DFT results

Task: estimate the hybrid DFT (HSE06) result for the (Y_Al–Hf_Al) defect complex in sapphire (aluminium oxide) (charge 0, spin 1/2, about C3 symmetry, nucleus: Al with 6 O at 1.84 to 2.01 Å, 3.53 Å from the atom with the most spin, mean of 3 alike).
Answer: ²⁷Al quadrupolar coupling constant -3.96 MHz, asymmetry parameter of the electric-field-gradient (EFG) tensor 0.66 and integrated spin magnetization in the atom's Voronoi volume 0.001 electrons

Q: What does r2SCAN on HSE06 geometries give for the (V_N–Ca_Al) defect complex in wurtzite aluminum nitride (charge +1, spin 1/2, about Cs symmetry, nucleus: Al with 3 N at 1.82 to 1.85 Å, with the most spin, mean of 2 alike)?
A: The ²⁷Al quadrupolar coupling constant is 20.4 MHz and the integrated spin magnetization in the atom's Voronoi volume is 0.241 electrons.